DFT results

[transition-state theory on optB88-vdW//r²SCAN+rVV10 (no better than guessing on published processes)] pristine Mo(110) compared with an amorphous Si3N4 surface carrying 4.3 NH2 and 4.3 NH groups per nm², initial uptake of MoOF4 after the inhibitor aniline (100 Pa; a full layer wherever it stays), under 10 Pa of precursor (remark: r2SCAN+rVV10 missed its lab check on sticking probabilities; first steps on ideal surfaces, not a film's selectivity; one patch of a glass that a learned potential made; the limits are for a further step that takes 1 s or no time; the slab has a lower form; this approach missed its lab check on selectivity): log10 uptake-rate ratio, Mo(110) over Si3N4, at 250 °C (lower bound) = -3.7, log10 uptake-rate ratio, Mo(110) over Si3N4, at 400 °C (lower bound) = -6.7, log10 uptake-rate ratio, Mo(110) over Si3N4, at 550 °C (lower bound) = -6.4, upper estimate of log10 of the uptake rate on Mo(110) relative to Si3N4 at 250 °C = 0.0, upper estimate of log10 of the uptake rate on Mo(110) relative to Si3N4 at 400 °C = -1.6, upper estimate of log10 of the uptake rate on Mo(110) relative to Si3N4 at 550 °C = -2.0